DFT results

Calculations on the (001) facet of K2MoO2S2 [C2/c, no. 15] (film thickness 4.1 Å) with DFT-HSE06 yield a theoretical minimum direct energy gap of 3.575 eV.

With DFT-r2SCAN, we obtain for the (11-20) surface of Ru2PtAg [R3m] (8.1 Å film) a density of states within about 0.2 eV of the Fermi energy of 1.020 states/eV per atom.

Calculations on the (11-20) surface of LaCu2InO4 [P-3m1] (5.4 Å film) with DFT-HSE06 yield a theoretical E_gap of 1.7 eV.

Calculations on Mg6CrMnO8 [P4/mmm] with DFT-r2SCAN yield a cell length a of 4.283 Å and a c lattice constant of 8.461 Å.

With DFT-PBEsol, we obtain for the (10-11) facet of RaCa2As2 [P-3m1, no. 164] (film thickness 11.2 Å) a surface formation energy of 0.5 J m⁻².

With HSEsol, we obtain for a neutral vacancy on the platinum sublattice (V_Pt) (next to 8 Al and 2 Cu) in RuPt2CuAl8 [P422, no. 89] (24-atom supercell) a density of states within about 0.4 eV of the Fermi energy of 0.345 states/eV per atom.

With vdW-DF-C09, we obtain for a neutral Co vacancy in Ag3CuCo2Sn2 [R-3m] (32-atom cell) a density of states within about 0.4 eV of the Fermi energy of 0.625 states/eV per atom, a spin polarisation in the vicinity of the Fermi level of -8.01 % and a maximum local spin moment of 0.194 μB.

With PBEsol+DMFT, we obtain for aluminum substituting for zinc (Al_Zn) in ScCo4Zn [F-43m, no. 216] (1 of 4 replaced) a largest paramagnetic-state d-shell local moment at long times of 0.528 μB and a max. instantaneous d moment of 1.508 μB.

With DFT-HSE06, we obtain for an atomically thin sheet of VSnPt2Se8 [C2/m, no. 12] (1L) (remark: doubtful) a theoretical E_gap of 0.5 eV.

Calculations on nickel substituting for copper (Ni_Cu) in SrAu2Cu [R-3m, no. 166] (1 of 8 replaced) with BEEF-vdW yield a density of states within about 0.4 eV of the Fermi energy of 0.352 states/eV per atom.

Calculations on copper substituting for nickel (Cu_Ni) in MnPd6Ni [P4/mmm, no. 123] (1 of 4 replaced) with DFT (LDA) yield a density of states within about 0.4 eV of the Fermi energy of 1.342 states/eV per atom, a spin polarisation in the vicinity of the Fermi level of -9.32 % and a maximum local spin moment of 3.800 μB.

Calculations on the (11-20) facet of CoPd4Ni3 [P3m1, no. 156] (film thickness 6.6 Å) with DFT-PBEsol yield an electron work function of 4.7 eV.